With r²SCAN, we obtain for an O atom (bonded to 3 In and 1 Ga; 3.34 Å from the defect) at an O vacancy (charge +2; the missing O was bonded to 3 In and 1 Ga; nearest metals Ga at 2.1 Å, In at 2.3 Å, In at 2.6 Å, In at 2.6 Å and Ga at 3.3 Å) in low-density amorphous structure of InGaZnO4 at 5.53 grams per cubic centimetre (remark: such values missed their lab check; a learned potential made the glass; includes a lasting rearrangement of the glass) a ¹⁷O NMR quadrupolar coupling parameter C_Q of -2.12 MHz and an electric-field-gradient (EFG) asymmetry η of 0.34.